First-principles data

formula	space group	case	theory	remark	result
trigonal ordered Sn0.5Si0.125Ge0.375	P3m1	(0001) in-plane biaxial strain of +3%	PBE	doubtful	strain energy 16.80 meV atom⁻¹
InGaZnO4	R3m	-2% biaxial strain in the (0001) plane	PBE	-	strain energy 8.349 meV atom⁻¹; average in-plane stress (tensile positive) -5.567 GPa
ordered GaSe0.5S0.5	-	two-dimensional (2D) nanosheet, +1% equibiaxial in-plane strain	PET-OMAD-S (machine-learned potential)	-	strain energy 1.660 meV atom⁻¹; mean normal membrane stress (tension positive) 0.897 N/m
monoclinic ordered NbWAs1.5P2.5	Cm	[010] axis strained uniaxially by +2%	PET-OMat-S (machine-learned potential)	-	strain energy 4.108 meV atom⁻¹; tension-positive uniaxial stress 3.754 GPa
GeSi5N8	Pm	-1.5% uniaxial strain along [010]	PET-MAD-S 1.6 (machine-learned potential)	-	strain energy 3.642 meV atom⁻¹; tension-positive uniaxial stress -7.342 GPa
1T-hafnium diselenide	-	+1.6% strain along the [11-20] axis, no transverse cell relaxation	PBE+D3(BJ)	-	strain energy 2.183 meV atom⁻¹; tension-positive uniaxial stress 1.847 GPa
TiSnS4	-	two-dimensional (2D) nanosheet, -2% equibiaxial in-plane strain	PBE	-	strain energy 9.296 meV atom⁻¹; mean normal membrane stress (tension positive) -1.850 N/m
rhombohedral BiRu2AsO6	R3	(0001) in-plane biaxial strain of +0.5%	PBEsol	-	strain energy 0.568 meV atom⁻¹; average in-plane stress (tensile positive) 1.703 GPa